Calculated properties

With mBJ, we obtain for cubic perovskite AgNiF3 [Pm-3m] (remark: doubtful) a hole mass (harmonic mean over directions) of 7.888 m_e.
Calculations on Mn6C [#162] with HSE06 (remark: without LO-TO splitting) yield a top optical phonon of 747 cm-1.
With r2SCAN, we obtain for Ti5Ta [#189] (-2.4% [0001] uniaxial strain) a lattice constant a of 5.112 Å, a lattice constant c of 4.587 Å, a density of 6.722 g/cm³, a mean distance to the nearest neighbour of 2.855 Å, a shortest distance from Ta to its first shell of neighbours of 2.852 Å and a longest distance from Ta to its first shell of neighbours of 2.952 Å.
Calculations on LaBiH2I4 [#12] with r2SCAN+D3(BJ) yield a volume of 29 Å³/atom.